IrI2Cl [C2/m, No. 12] / r2SCAN+rVV10 / density of states effective mass of holes: 3.8 m0 / effective density of states for holes at T = 300 K: 1.8e+20 per cm³ / splitting of the top two valence bands: 0.36 eV